tetragonal GdCuAl₃ [I4mm, tetragonal] / r2SCAN / ρ_calc 5.49 g cm⁻³ / decomposition energy (negative if stable) -10 meV/atom / cohesive energy of the solid 4.21 eV atom⁻¹ / total DOS at the Fermi energy 0.24 per eV per atom
cubic Mn₄B₆O₁₃ [I-43m, cubic] / r²SCAN+U / ρ_calc 3.71 g cm⁻³ / decomposition energy (negative if stable) -2 meV/atom
hexagonal MgGaSe₂Br [P6₃mc, hexagonal] / r²SCAN+rVV10 / ρ_calc 4.46 g cm⁻³ / decomposition energy (negative if stable) 6 meV/atom / cohesive energy of the solid 3.50 eV atom⁻¹
orthorhombic CaSiO₂(OH)₂ [Fdd2, orthorhombic] / r²SCAN+rVV10 / ρ_calc 2.88 g cm⁻³ / decomposition energy (negative if stable) 95 meV/atom / cohesive energy of the solid 5.28 eV atom⁻¹ [observed: CaSiO2(OH)2 (tobermorite): density = 2.44 g/cm³]
rhombohedral CuPO₃ [R3, rhombohedral] / PBE / ρ_calc 1.24 g cm⁻³ / decomposition energy (negative if stable) 42 meV/atom / cohesive energy of the solid 4.81 eV atom⁻¹
Rb2SnI6 [P4/mnc] / r2SCAN / ρ_calc 4.41 g cm⁻³ / decomposition energy (negative if stable) -10 meV/atom / cohesive energy of the solid 2.39 eV atom⁻¹
LiRhGe [P4/nmm] / r2SCAN / ρ_calc 6.05 g cm⁻³ / decomposition energy (negative if stable) -13 meV/atom / cohesive energy of the solid 4.24 eV atom⁻¹ / total DOS at the Fermi energy 0.20 per eV per atom
orthorhombic IrSiP [Pmn2₁, orthorhombic] / r2SCAN / ρ_calc 9.16 g cm⁻³ / decomposition energy (negative if stable) 82 meV/atom / cohesive energy of the solid 5.70 eV atom⁻¹
Sc₂SnC MAX phase / r2SCAN / ρ_calc 5.02 g cm⁻³ / decomposition energy (negative if stable) -38 meV/atom / cohesive energy of the solid 5.52 eV atom⁻¹ / total DOS at the Fermi energy 0.41 per eV per atom
kappa-phase Hf₉Mo₄Ni / r2SCAN / ρ_calc 12.43 g cm⁻³ / decomposition energy (negative if stable) -39 meV/atom / cohesive energy of the solid 6.21 eV atom⁻¹ / total DOS at the Fermi energy 0.86 per eV per atom
orthorhombic FeTcO₃ [Pnma, orthorhombic] / r²SCAN+U / ρ_calc 6.35 g cm⁻³ / decomposition energy (negative if stable) 37 meV/atom
rhombohedral sodium trichlorostannate [R3m, rhombohedral] / r2SCAN / ρ_calc 2.48 g cm⁻³ / decomposition energy (negative if stable) 27 meV/atom / cohesive energy of the solid 3.15 eV atom⁻¹